Simulation summary

| Crystal | Method | Remark | Surface-diffusion hop rate per path, second-lowest-barrier direction, 25 °C [s⁻¹] | Surface-diffusion hop rate per path, second-lowest-barrier direction, 100 °C [s⁻¹] | Surface-diffusion hop rate per path, second-lowest-barrier direction, 250 °C [s⁻¹] | Surface-diffusion hop rate per path, second-lowest-barrier direction, 400 °C [s⁻¹] |
|---|---|---|---|---|---|---|
| single gallium atom on the (110) face of copper | transition-state theory on RPBE with r2SCAN+rVV10's prefactor | the same calculation in r2SCAN+rVV10 missed its lab check on barriers | 21 | 3800 | 1.4e+06 | 3.9e+07 |